Simulation summary

## C dangling bond back-bonded to three Si atoms near the Al$_2$O$_3$/4H-SiC(0001) interface, 1.0 Å into the 4H-SiC from interface 2, the C face, (000-1), of 4H-SiC against Al2O3, total charge +1, reaction: among the atoms of C-H + H on an anion, a step that breaks C-H, O-Al and O-H and forms C-H, O-H and Al-O
HISS + transition-state theory with a kT/h prefactor results
remark: one path at one site in one model; a more direct path may be much lower; not checked against measurements
log10 of the ZPE-corrected forward rate constant in s⁻¹ at 125 °C: -9.9
log10 of the ZPE-corrected forward rate constant in s⁻¹ at 400 °C: -0.4
common logarithm of the zero-point-corrected back-reaction rate in s⁻¹ at 125 °C: -3.3
common logarithm of the zero-point-corrected back-reaction rate in s⁻¹ at 400 °C: 3.6

## S impurity at the Σ9 (114)[1-10] symmetric tilt grain boundary in body-centered cubic Mo, solute in its most stable interstitial site, area per solute 0.84 nm²
r2SCAN results
remark: this method missed its lab check
segregation energy from substitutional solution in bulk molybdenum (negative when the solute is bound): -2.85 eV